DFT results

When K2LiMnCl5 in Cmc21 is calculated with r2SCAN+U+rVV10, the mean Bader basin volume (K) is 20.1 Å³, the mean Bader basin volume (Li) is 4.0 Å³, the mean Bader basin volume (Mn) is 12.7 Å³ and the mean Bader basin volume (Cl) is 32.7 Å³.

We ran r²SCAN on Ga₂Pd₅Ba in No. 71 and found that its mean Bader basin volume (Ba) is 24.4 Å³, its mean Bader basin volume (Pd) is 19.4 Å³ and its mean Bader basin volume (Ga) is 13.4 Å³.

We ran r²SCAN on AuPd₄Sr₂Ge₃ in No. 115 and found that its mean Bader basin volume (Sr) is 18.2 Å³, its mean Bader basin volume (Pd) is 21.3 Å³, its mean Bader basin volume (Au) is 23.0 Å³ and its mean Bader basin volume (Ge) is 19.0 Å³.

When VNiRb₂S₄ in No. 70 is calculated with r2SCAN+rVV10, the mean Bader basin volume (Rb) is 27.6 Å³, the mean Bader basin volume (Ni) is 12.8 Å³, the mean Bader basin volume (V) is 9.7 Å³ and the mean Bader basin volume (S) is 31.6 Å³.